V_C[0] (next to 3 Mo and 3 Zr) in Zr₂Ta₂MoC₅ (zirconium tantalum molybdenum carbide) in C2/m, #12 (30-atom cell) was studied in PBEsol, where its electronic DOS in a window of about ±0.4 eV centered on the Fermi energy equals 0.330 states/eV per atom.
intermetallic Ba₂Rh₃IrSn₄ in P-4m2, #115 was studied in rev-vdW-DF2, where its electronic DOS in a window of about ±0.4 eV centered on the Fermi energy equals 0.660 states/eV per atom.
Within r2SCAN, Bi_Se (next to 3 Ta) in HfTaS₂Se₂ in Cm, #8 (1 in 12) is found to have an electronic DOS in a window of about ±0.4 eV centered on the Fermi energy of 0.327 states/eV per atom.
Within PBEsol, V_Si[0] (site 2 of 2) in ordered Ti₅Ge₁.₅Si₁.₅ in Amm2, #38 (32-atom cell) is found to have an electronic DOS in a window of about ±0.4 eV centered on the Fermi energy of 0.843 states/eV per atom.
Within PBEsol, In_Zn in intermetallic Au₇Zn in Fm-3m, #225 (1 in 4) is found to have an electronic DOS in a window of about ±0.4 eV centered on the Fermi energy of 0.312 states/eV per atom.
Within SOGGA11, Pt_Au (site 1 of 4) in intermetallic Au₄CuInSn₆ in R3, #146 (1 in 8) is found to have an electronic DOS in a window of about ±0.4 eV centered on the Fermi energy of 0.379 states/eV per atom.
Heusler MnRh₂Al was studied in LDA, where its electronic DOS in a window of about ±0.4 eV centered on the Fermi energy equals 0.576 states/eV per atom, its spin polarisation near the Fermi level equals 78.27 %, its largest local magnetic moment (spin contribution) equals 3.202 Bohr magnetons, its MAE (positive for easy axis) equals 0.000 meV/atom, its MAE density (easy axis if positive) equals 0.000 MJ/m³ and its orbital magnetic moment of the most magnetic element equals 0.040 Bohr magnetons.
Zr₅Te₄ (zirconium telluride) in I4/m, #87 was studied in r2SCAN, where its electronic DOS in a window of about ±0.4 eV centered on the Fermi energy equals 0.626 states/eV per atom.
intermetallic TiMoAl₆ in P4/mmm, #123 was studied in LDA, where its electronic DOS in a window of about ±0.4 eV centered on the Fermi energy equals 0.383 states/eV per atom.
Sb substituting for Bi (6-fold site) in Li4Ba3Bi4 in C2/m (1 in 12) was studied in r2SCAN, where its electronic DOS in a window of about ±0.4 eV centered on the Fermi energy equals 0.162 states/eV per atom.
Re_Ti in L21 TiCu₂Al (1 in 8) was studied in OFR2, where its electronic DOS in a window of about ±0.4 eV centered on the Fermi energy equals 0.524 states/eV per atom.
Within rSCAN, ZrTe₂ (zirconium telluride) in P6₃mc, #186 is found to have an electronic DOS in a window of about ±0.4 eV centered on the Fermi energy of 0.279 states/eV per atom.